Computed values

Formula; Symmetry; System; Theory; Remark; Result
AgGa₂Nb; P4/mmm; -; r2SCAN; -; "lattice constant a 4.135 Å; lattice constant c 3.782 Å"
(001) AuPd₈Zn₂ surface; C2/m; 17.8-Å-thick slab; r2SCAN; -; "mean distance to the nearest neighbour 2.637 Å; distance between the film's outermost nuclei 17.19 Å; shortest distance between two atoms 2.554 Å"
CS₃Te₃Y₈; R3̄m; neutral Te antisite on the Y site (5-fold site), periodic cell with 30 atoms; LDA; -; density of states within about 0.4 eV of the Fermi level 0.441 states/eV per atom
(111) In₂NNi₆ surface; Fm3̄m; 4.3-Å-thick slab; HSE06; doubtful: it includes the strain energy of another functional's geometry; surface energy 1.48 J/m²
CuFe₂Ni₃; P4/mmm; -; PBEsol+DMFT; -; calculated band gap 0.00 eV
(001) BaPdSr₂ surface; Cmcm; 15.5-Å-thick slab; WC; -; density of states within about 0.2 eV of the Fermi level 0.736 states/eV per atom
VSe₂ (vanadium diselenide); P6₃/mmc; neutral N interstitial, supercell of 36 atoms, under vanadium-rich conditions; rVV10; -; defect formation energy 1.40 eV
Co₄CuFeSe₈; I4̄m2; neutral Se vacancy (next to 3 Co and 1 Fe), 28-atom supercell, elemental reference states; PBEsol; not the ground state; defect formation energy 3.03 eV